Computed values

MnCrOF5 [P1] was studied in r2SCAN+rVV10, where its largest atomic moment equals 3.25 μB, its magnetisation equals 0.00 T and its lead of parallel spins over the best other order equals -4 meV per magnetic atom.
Zr2TcH6 [I4/mmm, #139] was studied in DFT-r2SCAN, where its density equals 6.42 g/cm³, its cohesive energy equals 3.93 eV/atom and its states at Fermi level equals 0.233 per eV per atom.